Q: What does PET-OMat-S (machine-learned potential) give for TaNbCN (Pma2, no. 28) (2 + 2 superlattice)?
A: The volume per atom is 11.0 Å³ per atom.